Calculated properties

According to DFT (PBEsol), the RhSrO₆At(112̄0) surface (P312, no. 149) (film thickness 5.4 Å) has an electron affinity χ of 4.55 eV.

At the r²SCAN+D3(BJ) level, the YHOSe(0 1 0) surface (P2₁/m, no. 11) (film thickness 17.8 Å) shows an electron affinity χ of 2.25 eV.

At the HSE06 hybrid DFT level, the potassium biselenite(1 1 0) surface (P1̄, no. 2) (film thickness 10.0 Å) shows an electron affinity χ of 1.65 eV.

According to HSE12s+SOC, the ordered In₀.₈Al₀.₂P₀.₄Sb₀.₆(1 0 0) surface (C2, no. 5) (film thickness 19.5 Å) has an electron affinity χ of 3.26 eV.

At the PBEsol+U level, the (010) surface of SnTiO3 (P21/m) (3.7 Å film) shows an electron affinity χ of 2.79 eV.

According to r2SCAN meta-GGA, the (010) surface of Rb2PdO2 (Immm) (12.3 Å film) has an electron affinity χ of 1.34 eV.

At the r2SCAN meta-GGA level, the rubidium monouranate(1 0 0) surface (I4/mmm, no. 139) (film thickness 8.7 Å) shows an electron affinity χ of 2.24 eV.

According to DFT-LDA, the ZnTl₂F₄(0 0 1) surface (I4/mmm, no. 139) (film thickness 20.7 Å) has an electron affinity χ of 2.78 eV.